Computed values

Task: estimate the rSCAN result for a sheet of Zr2S3Se.
Answer: CBM depth below vacuum 5.4 eV

Task: estimate the AM05 result for an isolated sheet of MoS₄W (ε = +2% along the shortest lattice translation, zero transverse strain).
Answer: CBM depth below vacuum 4.1 eV

Task: estimate the HSE06@PBE result for an isolated sheet of thallium iodide (TlI).
Answer: CBM depth below vacuum 2.3 eV

Q: What does DFT-PBE give for an isolated sheet of As₄S₃Se₃ (remark: doubtful)?
A: The CBM depth below vacuum is 3.7 eV.

Task: estimate the DFT-PBEsol result for a sheet of GeBrI (+1.5% biaxial strain in its plane) (remark: doubtful).
Answer: CBM depth below vacuum 4.3 eV

Q: What does DFT-PBE give for an isolated sheet of hafnium diselenide (HfSe₂) (+0.8% in-plane biaxial strain)?
A: The CBM depth below vacuum is 5.0 eV.

Q: What does DFT-HSE06 give for an isolated sheet of GeSe₂Sn (+1.5% in-plane biaxial strain)?
A: The CBM depth below vacuum is 3.8 eV.

Q: What does DFT-r2SCAN give for an isolated sheet of bismuth selenide (Bi₂Se₃)?
A: The CBM depth below vacuum is 4.4 eV.

Task: estimate the revPBE+D3(BJ) result for an isolated sheet of gallium(II) sulfide (GaS).
Answer: CBM depth below vacuum 3.6 eV

Task: estimate the DFT-HSE06 result for a sheet of GeSb2S4 (remark: doubtful).
Answer: CBM depth below vacuum 5.5 eV

Q: What does DFT (LDA) give for an isolated sheet of Sb₂SnTe₄ (uniaxially strained in-plane by +6%, normal to a shortest lattice vector)?
A: The CBM depth below vacuum is 5.0 eV.

Q: What does DFT-PBEsol give for a sheet of Hf4ZrSe10 (+2.4% biaxial strain in its plane)?
A: The CBM depth below vacuum is 5.0 eV.